Task: estimate the RPBE on r²SCAN+rVV10 geometries result for a short-circuited capacitor of tetragonal P4mm BaTiO₃(001) with VN(001) electrodes (17 cation planes thick, ending in BaO, rock-salt VN strained to fit the film, abrupt single-domain model) (remark: the same calculation in r2SCAN+rVV10 missed its lab check; carriers spilled into the film in r2SCAN+rVV10, so barriers and fields reflect a pinned band edge, not the interface; includes any change in the interface's bonding).
Answer: change in the electron barrier on polarization switching (pointing away from the electrode minus toward it) -0.47 eV

Q: What does r²SCAN-D4/SMD//B3LYP-D4 give for the oxidation of the SiGe model compound Ge(SiH₃)₂F–H at the Ge–H bond with HO₂⁻ in aqueous solution (3 further explicit waters, etchant at 1 mol/L, multistep oxidation) (remark: this method missed its lab check; no saddle was found, so a constrained structure stands in for it)?
A: The Gibbs energy of the first transition state relative to the separated reactants (Ge-O forms, 25 °C) is 14.1 kJ/mol.